Calculated properties

PBEsol ΔSCF on r²SCAN+rVV10 geometries gives a surface O atom (bonded to 2 Hf, and to P of the adsorbate; 0.1 Å above the adsorbate-free surface's top heavy atom) beside reacted PCl3 (split into Cl2P (on Hf and O) and Cl (on Hf)) on clean monoclinic HfO₂(1̄11) slab (areal coverage of 0.76 per square nanometer) (remark: its lab check passed, but had no case like this; other products may be lower) an O 1s core ionization energy (relative to the vacuum level of the surface with no adsorbate, calibrated using one experimental peak) of 537.58 eV and a ΔBE(O 1s) vs. the substrate peak of 1.93 eV. HSE06 ΔSCF on r²SCAN+rVV10 geometries predicts that a surface O atom (bonded to Si, and to Al of the adsorbate; 0.4 Å below the adsorbate-free surface's top heavy atom) beside the adsorbed product of the step O-H* + (O)2AlMe* → (O)3Al* + CH4 (earlier: AlMe3 monomer binds at O-H and loses Me as CH4, then the grafted group loses Me as CH4 to another O-H) on a-SiO₂ functionalized with OH at 4.1 groups/nm² (areal coverage of 0.69 per square nanometer) (remark: its lab check passed, but had no case like this; one small patch, and a learned potential made the glass; the surface is metastable, as it has a lower form; the product may have lower forms) has an O 1s core ionization energy (relative to the vacuum level of the surface with no adsorbate, calibrated using one experimental peak) of 537.35 eV and a ΔBE(O 1s) vs. the substrate peak of -0.82 eV.